Calculated properties

1. CrB-type manganese monoboride: PBEsol mean density of states in a window of roughly ±0.4 eV centred on EF 0.674 states/eV per atom, spin polarisation near the Fermi level 26.02 %, maximum spin magnetic moment on a single atom 1.648 Bohr magnetons